Calculated properties

HSE06 predicts that a two-dimensional crystal of GeSb2Se4 in #160 (1 layer) has a computed Eg (direct) of 0.644 eV. PBE gives ZrPtS4 in #74 a ΔHf of -0.86 eV/atom.